DFT results

Compound	System	Method	Remark	Energy of the solute at its most stable segregation site minus that on a substitutional site in bulk RuAl [eV]
P_Al substitutional defect at the Σ7 (321)[1̄11] symmetric tilt GB in RuAl (CsCl type)	one solute atom per 1.00 nm²	RPBE	not checked against measurements	-0.57